Calculated properties

B_C in Ti4SiC2S (P-6m2, no. 187) (on 1 of 8 sublattice sites) was studied in DFT-PBEsol, where its ΔE_sub equals 0.95 eV.

Within DFT-r2SCAN, S_P (next to 3 Al and 1 In) in InAl5P6 (C222, no. 21) (on 1 of 12 sublattice sites) is found to have a ΔE_sub of 0.43 eV.